{"formula": "GeRu3SiZn", "sg": "I4/mmm", "xc": "HSE", "calculated VBM–CBM gap [eV]": 0.00}